DFT results

r²SCAN molecular dynamics predicts that the recoil ejection of H from the surface of initially bare Si(100), with buckled dimers (p(2×2)), then modified (added HBr: 1.7 per nm²) (kick along the outward normal to the H atom, which has 1 H-Si bond to the surface and lies 0.64 Å below the highest atom, 1.18 nm² cell at 0 K) (remark: this method missed its lab check on differences between elements' cohesive energies; from the kinematics of one elastic head-on hit from behind, so not a sputtering threshold) has a He ion energy required to give the threshold recoil in a head-on elastic collision of 5.61 eV, a Ne ion energy required to give the threshold recoil in a head-on elastic collision of 19.9 eV, an Ar ion energy required to give the threshold recoil in a head-on elastic collision of 37.5 eV, a Kr ion energy required to give the threshold recoil in a head-on elastic collision of 76.7 eV, a Xe ion energy required to give the threshold recoil in a head-on elastic collision of 119 eV and an electron beam energy at the knock-on threshold of 1.65 keV.
hybrid DFT (HSE06) gives a complex of substitutional Be on the In site and substitutional N on the P site (BeIn–NP) in InP (lowest-energy structure taken separately for each charge) (remark: the pair may not be bound) an Ω_rel for q = -1 with EF at the valence-band maximum of -51.0 Å³, a V_rel (q = -1, EF = CBM) of -65.2 Å³, a strain derivative of the defect formation energy, dE_f/dε, for biaxial tension in the (001) plane, q = -1, EF at the VBM of 205 meV/%, a dE_f/dε for uniaxial stress ∥ [110] (ε > 0 in tension, q = -1, EF = E_VBM, min. over orientations) of 90 meV/% and a maximum strain derivative of the defect formation energy over orientations, uniaxial tension along [110], charge state -1, Fermi level at the VBM of 113 meV/%.
DFT (r2SCAN) gives Nb diffusion along the coincident-site Cu(111)/Si3N4(0001) heterointerface (β-Si3N4) (periodic interface cell with 9:1 surface cells, 0° between the lattices, Si3N4 strain -0.3% × -0.3%) (remark: this method missed its lab check; an idealized interface; may depend on the cell's width) a minimum activation energy over directions, referenced to bulk diffusion of -0.21 eV and a ΔQ + E_seg for the direction of lowest activation energy, with ΔQ = Qgb − Q_bulk of -0.95 eV.
r²SCAN+rVV10 on rescaled rev-vdW-DF2 geometries predicts that outward diffusion of F at the stepped Rh(211) surface (the most weakly bound atom of an adsorbed layer of 5.6 F atoms/nm² (4 per cell), with the others left on the surface, from its most stable site 2.15 to 4.3 Å deep to that up to 2.15 Å deep) (remark: not checked against measurements; the slab may have a lower magnetic state; the saddle leads to a state with a displaced host atom; not the effective barrier, as the route passes a lower minimum that would trap the atom) has an energy of the saddle point relative to the starting site, without zero-point energy of 0.27 eV.
DFT (r2SCAN) gives N diffusion along the coincidence interface of Mo(110) with N-terminated WC-type TaN(0001) (periodic interface cell with 15:14 surface cells, 0.4° between the lattices, TaN strain 1.4% × -0.7%) (remark: this method missed its lab check; an idealized interface) a segregation energy relative to the most stable site in bulk Mo (negative = favourable) of -2.16 eV.
PBEsol ΔSCF on r²SCAN+rVV10 geometries predicts that a Hf atom (in a molecule with no bond to the surface; bonded to 4 N) of intact adsorbed Hf(NEtMe)4 on hydroxylated (0001) surface of α-Al2O3 with a bridging OH density of 15.3 nm⁻² (adsorbate coverage of 0.73 per nm²) (remark: its lab check passed, but had no case like this; its calibration, in a metal, may not carry over; less sure for a transition metal in a compound) has a binding energy Eb of the hafnium 4f7/2 level with respect to the vacuum level of the surface without adsorbates (calibrated to one measured line) of 19.53 eV.
ωB97M-V//r²SCAN+rVV10 predicts that AlMe2(OiPr) adsorbed on bare monoclinic HfO2(001) (coverage 0.95 per nm², reacted: split into AlC4H10O (on Hf and O) and CH3 (on Hf), 1 Al-C bond opened) (remark: not checked against measurements; counts from the monomer, though the vapour can be largely dimers; the surface is metastable, as it has a lower form; other products may be lower) has a reactive adsorption energy from the gas (negative if exothermic) of -4.81 eV.
ωB97X-D3(BJ) predicts that the reactant complex of the gas-phase ligand exchange Ir(CH2CHCHCH2)Cp + AlCl3 → Ir(CH2CHCHCH2)Cl + AlCpCl2 (total electron spin 0) has an Ir–C distance (bond broken in the reaction) of 2.20 Å, an iridium-carbon bond order from Mayer analysis for the bond that the reaction breaks of 2.27, an Al–Cl distance (bond broken in the reaction) of 2.15 Å, an aluminum-chlorine bond order from Mayer analysis for the bond that the reaction breaks of 1.05, an Ir–Cl distance (bond formed in the reaction) of 3.73 Å and a Mayer bond order for the iridium–chlorine bond established in the course of the reaction of 0.00.